First-principles data

[r²SCAN] F interstitial at the asymmetric Σ75 (3 -4 0)/(2 -11 10) grain boundary in bcc Mo (52.2°), site ranked 16 of 129 from the most stable by a learned potential, 0.67 solute atoms per nm²: minimum F-Mo internuclear distance = 2.12 Å, q_Bader(F solute) = -0.81 e, atomic volume of the F solute (Voronoi) = 13.6 Å^3
[r²SCAN+rVV10] monoclinic P21/c ZrO2 co-doped with Al (6.25%) and W (3.12%) on the cation sublattice, stress-free, one quasi-random Zr29Al2WO64 cell: effective coordination number of Al = 5.3, mean interatomic distance from Al to its bonded neighbors = 1.939 Å, effective coordination number of Zr = 6.6, mean interatomic distance from Zr to its bonded neighbors = 2.133 Å, effective coordination number of W = 5.9, mean interatomic distance from W to its bonded neighbors = 1.946 Å
[r²SCAN with half a core hole] amorphous InGaZnO4, O atom (of a hydroxyl; neighbours Zn at 2.07 Å (which has 5 O), Zn at 2.09 Å (5 O), In at 2.26 Å (7 O); H at 0.988 Å; 0.99 Å from the defect) at interstitial H (charge +1; as a hydroxyl; nearest metals Zn at 2.2 Å, Zn at 2.4 Å, Zn at 2.7 Å, In at 2.7 Å and In at 2.9 Å) (remark: such values missed their lab check; a learned potential made the glass): shift in the O K-edge absorption threshold with respect to the same atom without the defect = 1.86 eV, O K-edge absorption centroid shift relative to the same atom without the defect = 0.95 eV
[GGA-PBEsol] MnP-type NiSi (Pnma), nickel-site platinum (Pt(Ni)) (remark: not checked against measurements): defect relaxation volume = 7.0 Å^3, slope of the defect formation energy versus biaxial strain in the (001) plane (tensile positive) = -78 meV/%, ∂E_form/∂ε for [100] uniaxial loading with free lateral relaxation, tensile strain positive = -29 meV/%
[HSE06-D3(BJ)//r²SCAN+rVV10] methylated a-SiO2 representing SiOCH, with surface densities of 2.8 nm⁻² for Si-CH3 and 1.4 nm⁻² for OH, SiH3Cl adsorbed, 1.45 nm² cell (remark: not checked against measurements; one patch of a glass that a learned potential made; the slab may have a lower form): molecular adsorption energy (negative if bound) = -0.55 eV
[r²SCAN] substitutional Sb on the Si site at the coherent C54 TiSi2(001)/O-terminated α-quartz SiO2(0001) interface, one solute atom per 0.59 nm², matched at 1:1 surface cells, rotated by 0.1°, SiO2 strained by -2.9% and -3.4%, with a the shortest axis and c the longest (remark: not checked against measurements; an idealized interface, with no sites tried inside the SiO2; the host has moments that may be an artifact; the conductor would break within itself first; the fracture surfaces are metastable; the bare oxygen-rich face may have a lower form): substitutional-solute segregation energy to the TiSi2 fracture surface from bulk TiSi2 (negative for favorable segregation) = -1.98 eV
[ωB97X-D3(BJ)] gaseous Rh(SiH3), name: (silyl)rhodium: q_Hirshfeld(Rh) = 0.20 e, silyl Hirshfeld charge = -0.20 e, Hirshfeld spin population on the Rh atom = 1.89, Hirshfeld ρ_spin(SiH₃) = 0.11
[r²SCAN] diamond cubic Si, oxygen–boron defect pair (O(i)–B(Si)), in its lowest form at each charge: minimum principal component of the elastic dipole tensor, charge state -1, Fermi level at the valence band maximum (positive for expansion) = -9.3 eV, middle principal elastic dipole moment at charge -1, Fermi level at VBM (sign convention: positive expands the crystal) = -8.5 eV, highest principal component of the elastic dipole tensor, P_max (charge state -1, Fermi level at the valence band maximum, positive for expansion of the host) = 6.5 eV
[ωB97M-V//ωB97X-D3(BJ)] gaseous ZrEtCl⁻, anion of: chloro(ethyl)zirconium: 2S+1 (ground state) = 2
[GGA-PBEsol] V2IrB2 (Pnnm), r2SCAN structure, axes c < a < b: ballistic conductance per unit area across the (111) plane = 0.646 ×10¹⁵ S/m²
[r²SCAN with HSE06 band edges] GeSi3 (P-4m2), arsenic interstitial (As(i)), an ordered alloy, in the growth that favours it most, with chemical potentials relative to the elements of -0.24 eV for As (remark: a lower state may be missing; the defect may not keep this charge in a larger cell; not checked against measurements): defect formation energy of the -2 charge state for EF at the valence band edge = 6.45 eV
[ωB97X-D3(BJ)] gaseous GeF(NH2)2⁺, singlet, cation of: diamidofluorogermanium: zero-point energy EZP = 1.493 eV, lowest normal-mode frequency (harmonic) = 186 1/cm, maximum harmonic vibrational wavenumber = 3696 1/cm
[r²SCAN] layered hexagonal phase of GaN containing magnesium at 25% and hafnium at 25% of the cation sites, constrained to stay flat, stress-free, one quasi-random Ga24Mg12Hf12N48 cell (remark: not checked against measurements): a lattice parameter = 3.503 Å, c lattice parameter = 4.540 Å
[LAK with a full core hole on r²SCAN geometries] amorphous In-Ga-Zn-O (In:Ga:Zn = 1:3:6), hydroxyl's O at interstitial H (charge +1) (remark: such values missed their lab check; a learned potential made the glass; some sites aren't minima in HSE06; some sites include a lasting rearrangement of the glass): mean O K-edge absorption onset over 15 sites (cross-section threshold 0.25 Mb, 1 eV broadening, calibrated to the measured ZnO peak) = 533.53 eV, minimum O K-edge absorption onset over 15 sites (cross-section threshold 0.25 Mb, 1 eV broadening, calibrated to the measured ZnO peak) = 532.77 eV, onset energy E_onset of the O K absorption edge at 0.25 Mb (largest of 15 site values, 1 eV broadening, calibrated against the measured ZnO peak) = 534.18 eV, 1σ spread in the O K-edge onset energy across 15 sites = 0.39 eV, mean E_onset at the O K edge (3 sites bonded to 1 Ga + 1 Zn, threshold 0.25 Mb, broadening 1 eV, calibrated to expt. ZnO peak) = 533.51 eV, mean E_onset at the O K edge (3 sites bonded to 1 In + 2 Zn, threshold 0.25 Mb, broadening 1 eV, calibrated to expt. ZnO peak) = 533.36 eV
[HSE06 on r²SCAN+rVV10 geometries] antipolar orthorhombic (Pbca) Hf0.5Zr0.5O2 with Y on 6.25% of the cation sites, compensating vacancies on 1.56% of the O sites and uncompensated vacancies on 3.12% of the O sites, stress-free, one quasi-random Hf15Zr15Y2O61 cell (remark: not checked against measurements): computed energy band gap (counting any defect levels) = 1.3 eV
[rev-vdW-DF2] cyclo[C(CH2CH3)(SiI)CHCHCHCH]* on Ni-terminated δ-Ni2Si(100) (b < a < c setting): Bader charge on the adsorbate (net) = -0.17 e, work function change upon adsorption at one adsorbate per 1.05 nm² = -0.67 eV, highest adsorbate normal-mode frequency (harmonic approximation) = 3062 1/cm
[a collision-limit estimate on ωB97M(2)//PBE0-D3(BJ)] gas-phase reaction Sc(iPr-fmd)3 → Sc(iPr-fmd)2 + iPr-fmd, iPr-fmd: N,N'-diisopropylformamidinato (remark: not checked against measurements): log10 of an upper bound on the high-pressure rate constant in s⁻¹ at 200 °C = -30.6, log10 of an upper bound on the high-pressure rate constant in s⁻¹ at 300 °C = -21.2, log10 of an upper bound on the high-pressure rate constant in s⁻¹ at 400 °C = -14.6
[harmonic transition-state theory on r²SCAN+rVV10//rev-vdW-DF2] reaction Ru(EtCp)* + O* → Ru* + cyclo[C(CH2CH3)(O)CHCHCHCH]* on Ru(10-15) (remark: the same calculation in rev-vdW-DF2 missed its lab check on barriers; the saddle is only one stage's, and another may be higher; the barrier may be far too high, as the path may not begin at the reactant's lowest pose; DFT didn't follow the whole path): common logarithm of the rate constant of the forward reaction in s⁻¹ per site, at 200 °C and unit coverages = -18.1, common logarithm of the rate constant of the forward reaction in s⁻¹ per site, at 300 °C and unit coverages = -12.7, common logarithm of the rate constant of the forward reaction in s⁻¹ per site, at 400 °C and unit coverages = -8.9, base-10 logarithm of the per-site reverse rate constant in s⁻¹ at 300 °C and unit coverages = 4.8
[r²SCAN] amorphous In-Ga-Zn-O (In:Ga:Zn = 5:1:3), 96 O atoms, defect-free, quenched sample 4 (remark: not checked against measurements; a learned potential made the glass): initial-state ΔBE(O 1s), avg. of the 21 atoms bonded to 3 In + 1 Zn vs. avg. of all O = 0.06 eV, initial-state O 1s core-level shift (CLS) from the mean binding energy of all O sites, averaged over the 9 with 4 In nearest neighbours = -0.21 eV, average O 1s binding energy of the 3 atoms bound to 1 In, 1 Ga and 1 Zn relative to that of all O atoms (initial-state approximation) = 0.15 eV, average O 1s binding energy of the 6 atoms bound to 1 In, 1 Ga and 2 Zn relative to that of all O atoms (initial-state approximation) = 0.46 eV
[PBE0-D3(BJ)//ωB97X-D3(BJ)] gas-phase dissociation ZrCp2Cl → ZrCp2 + Cl (remark: not checked against measurements): 0 K bond dissociation energy = 5.15 eV
[r²SCAN] Zr (P63/mmc), 1/3[-12-10](10-10) slip, under 3% tensile strain along the plane's normal, counting the work against that constant stress (remark: not checked against measurements): γus (normal relaxation only) = 181 mJ/m², fractional slip displacement at the energy maximum, relaxed only along the plane normal = 0.33, ideal shear strength (atoms relaxed only normal to the slip plane) = 2.35 GPa
[r²SCAN+rVV10] Si0.5Ge0.5(100)-(2×1):H (1 H per dimer atom), reaction Ge-H* + aniline → Ge-NHPh* + H2, 1.22 nm² cell (remark: not checked against measurements; one random arrangement of the alloy): net reaction energy with reactants and products at infinite separation = -0.04 eV
[a mean-field microkinetic model on r²SCAN+rVV10//rev-vdW-DF2 (worse than guessing on published processes)] thermal ALD of Ir on Ir(111) from IrCl(CO)3, then H2O2, doses: 10 Pa for 2 s then 100 Pa for 10 s, with 5 s purges (remark: this model missed its lab check; the model has no sink for the precursor's carbon, so any that stays limits growth; unlimited, CVD-like growth from an endless supply of gas): net growth per cycle (GPC) of Ir at 400 °C = 200 atoms/nm²
[LAK + defect scattering theory] Mo3Si (Pm-3n), carbon interstitial (C(i)) (remark: not checked against measurements): residual resistivity increase per at.% of defects, dilute limit = 12.7 μΩ cm per at.%
[RPBE] near-interface oxygen vacancy in a-SiO2/a-InGaZnO4, structural model 2, 2.1 Å into the amorphous InGaZnO4 from interface 2, total charge 0, reaction: the O vacancy + H2 → 2 H on its cations (remark: one path at one site in one model; the H2 is bound to the site; not checked against measurements): transition-state energy, ETS, with the bare neutral site and H2 in the gas phase as the energy zero = 1.59 eV, final-state energy relative to the isolated neutral site and gas-phase H2 = 0.88 eV
[LAK on r²SCAN geometries] zinc-blende SiC (3C, F-43m) containing 7.6×10²⁰ Al atoms/cm³ in place of 1.56% of the Si atoms, periodic array of neutral dopants, at the undoped r2SCAN lattice, no spin-orbit coupling (remark: the same calculation in HSE06 missed its lab check): computed ΔEg (undoped host, same hole density, jellium background) = 0.021 eV, optical mass of the pristine host at the same hole density with compensating jellium = 0.693 m0, bare plasma frequency ωp of the pristine host at equal hole density in a uniform neutralising background = 1.23 eV
[DD-r²SCAN] monoclinic HfO2, vacancy–tin defect pair (V(O)–Sn(Hf)), on the O site with 3 Hf neighbours at a mean 2.08 Å, net spin 0 μB at charge +2 and 1 μB at charge +1, in a metastable form at charge +2 (remark: one charge is never the lowest (negative U)): (+/2+) CTL above the VBM = 3.61 eV, (+/2+) CTL below the CBM = 2.97 eV
[transition-state theory on optB88-vdW//r²SCAN+rVV10] amorphous Ta2O5 surface bearing 4.7 OH groups per nm², reaction O-H* + Ru(tmm)(CO)3 → O-Ru(CO)3(tmm·H)* (Ru(tmm)(CO)3 = tricarbonyl(trimethylenemethane)ruthenium) at a full inhibitor layer of butanethiol (bound by BuSH + OH* → C4H9S* + H2O; 3.1 per nm²), 1.27 nm² cell, gas at 10 Pa (remark: not checked against measurements; one patch of a glass that a learned potential made; the product can fall back, so it assumes a further step that takes 1 s; the slab has a lower form; with estimated vibrations): base-10 logarithm of the per-site net rate in s⁻¹ at 150 °C, assuming no competing reactions = -10.4, base-10 logarithm of the per-site net rate in s⁻¹ at 250 °C, assuming no competing reactions = -8.8, base-10 logarithm of the per-site net rate in s⁻¹ at 350 °C, assuming no competing reactions = -9.3
[rev-vdW-DF2] surface reaction CH3CH2CH3_ads → CH3CHCH3_ads + H_ads on TiN(100), N/Ti termination (remark: this method missed its lab check): activation energy (Ea) relative to the adsorbed reactant state = 1.45 eV, ETS relative to the gas-phase reactant = 1.10 eV
[r²SCAN] CdTe (F-43m), in shear on (111) along [11-2], other stresses relaxed (remark: on a k-mesh that may miss the band edges): computed band-gap energy under 17.5% shear deformation = 0.89 eV, computed band-gap energy under 21% shear deformation = 0.85 eV, computed band-gap energy under 24.5% shear deformation = 0.82 eV, computed band-gap energy under 28% shear deformation = 0.79 eV, computed band-gap energy under 31.5% shear deformation = 0.76 eV, computed band-gap energy under 35% shear deformation = 0.74 eV
[GGA-PBEsol] rutile (001) TiO2/ZrO2 SL, 3 and 1 cation planes in turn, stress-free, space group Imma, the ideal rutile cell's axes a ≤ b (remark: the same calculation in r2SCAN+rVV10 missed its lab check; undoped rutile TiO2 comes out much too soft): soft-mode wavenumber along a = 172 1/cm, soft-mode frequency along the b axis = 172 1/cm, wavenumber of the soft transverse optical phonon polarised along c = 57 1/cm, fractional soft-mode contribution to ε_ion along a = 0.66, fraction of the b-axis ionic permittivity due to the soft mode = 0.66, relative contribution of the soft mode to the lattice dielectric constant along c = 0.81
[HSE] V_O–Cl complex near the a-Al2O3/a-InGaZnO4 interface, 6.4 Å into the amorphous InGaZnO4 from interface 1 (remark: one site in one model; a metastable level; the glass itself may hold the carrier; includes a wider rearrangement of the stack; this method missed its lab check): ε(+2/+1) − E_VBM, a-InGaZnO4 = 0.96 eV